[HSE06] RuSr₂H₆ (Fm3̄m): ΔH_f = -0.71 eV/atom
[r2SCAN] Pb₂HgBr₄ (001) surface (C2/m), film thickness 14.4 Å: ionization potential (IP) = 6.70 eV